{"formula": "InGaZnO4 in the amorphous phase", "case": "O atom (bonded to 2 Ga and 1 Zn; 2.54 Å from the defect) at interstitial H (charge -1; as H on metal; nearest metals In at 1.9 Å, Zn at 2.1 Å, Ga at 2.1 Å, Zn at 2.3 Å and In at 3.1 Å)", "xc": "HSE06 on r²SCAN geometries", "remark": "such values missed their lab check; a learned potential made the glass; usually not the lowest form at this charge", "¹⁷O quadrupolar coupling constant C_Q [MHz]": 3.49}
{"formula": "non-crystalline In–Ga–Zn oxide with [In]:[Ga]:[Zn] = 1:1:2", "case": "O atom (bonded to 2 Ga and 1 Zn; 2.77 Å from the defect) at interstitial H (charge -1; as a hydroxyl; nearest metals Zn at 2.4 Å, Ga at 2.6 Å, Ga at 2.7 Å, Zn at 3.0 Å and Ga at 3.0 Å)", "xc": "HSE06 on r²SCAN geometries", "remark": "such values missed their lab check; a learned potential made the glass; metals trap two of the electrons, and in HSE06 such forms are almost never as stable as charge +1", "¹⁷O quadrupolar coupling constant C_Q [MHz]": 5.60}
{"formula": "amorphous In-Ga oxide (In:Ga = 3:1)", "case": "O atom (bonded to 2 In and 1 Ga at 1.80 to 2.10 Å), defect-free, quenched sample 2", "xc": "HSE06 on r²SCAN geometries", "remark": "such values missed their lab check; a learned potential made the glass", "¹⁷O quadrupolar coupling constant C_Q [MHz]": 5.28}
{"formula": "non-crystalline In–Ga–Zn oxide with [In]:[Ga]:[Zn] = 2:1:1", "case": "O atom (bonded to 1 In, 1 Ga and 1 Zn; 2.66 Å from the defect) at interstitial H (charge +1; as a hydroxyl; nearest metals Ga at 2.3 Å, In at 2.4 Å, Ga at 2.5 Å, Ga at 2.8 Å and In at 3.0 Å)", "xc": "HSE06 on r²SCAN geometries", "remark": "such values missed their lab check; a learned potential made the glass", "¹⁷O quadrupolar coupling constant C_Q [MHz]": -4.77}